Simulation summary

Within BEEF-vdW, Fe6Pd8CoNi (Cmmm) (remark: doubtful: it includes the strain energy of another functional's geometry) is found to have a ΔE_mix vs. I4/mmm Fe3Pd4Ni and I4/mmm Fe3Pd4Co of 1.459 meV/atom.